DFT results

Task: estimate the r2SCAN molecular dynamics result for the recoil ejection of Cl from the surface of clean Mo(110) + 7.2 Cl/nm² (kick along the outward normal to the Cl atom, which has 3 Cl-Mo bonds to the surface and is outermost, 0.84 nm² cell at 0 K) (remark: this method missed its lab check on differences between elements' cohesive energies; the fragment may still share charge with the slab where its flight was stopped).
Answer: min. recoil energy required for ejection 4.35 eV and threshold recoil energy divided by the unrelaxed removal energy 1.04

Q: What does r2SCAN molecular dynamics give for the recoil ejection of O from the surface of initially bare cubic TaN(100), then modified (N replaced by O: 1.3 per nm²) (kick along the outward normal to the O atom, which has 1 O-Ta bond to the surface and is outermost, 0.77 nm² cell at 0 K) (remark: not checked against measurements)?
A: The min. recoil energy required for ejection is 8.97 eV and the threshold recoil energy divided by the unrelaxed removal energy is 1.02.